Simulation summary

formula & symmetry & case & method & remark & result \\
\hline
beta-RbCO$_{2}$ & - & (010) surface plane, 5.6-Å-thick slab & r2SCAN & - & γ$_{surf}$ 1.46 J m⁻² \\
Rb$_{3}$NiO$_{2}$ & No. 136 & (100) surface plane, 12.5-Å-thick slab & PBEsol & - & calculated E$_{g}$ 0.00 eV \\
CoNiCu & No. 129 & (100) surface plane, 6.2-Å-thick slab & r2SCAN & - & magnetic moment per atom 0.84 μB per atom \\
CaBiO2Cl & P21/m & (010) surface, 4.1 Å film & HSE06 & - & calculated minimum direct band gap 4.280 eV \\
Ru$_{6}$CoAg & No. 123 & neutral missing Co atom (VCo), relative to the pure elements, supercell of 32 atoms & HSE06 & doubtful: it includes the strain energy of another functional's geometry & energy of formation 2.73 eV \\
ordered Hf$_{0.2}$Ti$_{0.8}$C & No. 139 & (110) surface plane, 8.7-Å-thick slab & optB88-vdW & - & work function φ 4.61 eV \\
Au$_{5}$AgGa$_{2}$ & No. 140 & neutral missing Ga atom (VGa), supercell of 32 atoms & r2SCAN & - & density of states N(E) averaged over approximately E$_{F}$ ± 0.4 eV 0.257 states/eV per atom \\
Ag$_{2}$GeSSe$_{2}$ & No. 36 & - & HSE06 & - & calculated minimum direct band gap 1.334 eV \\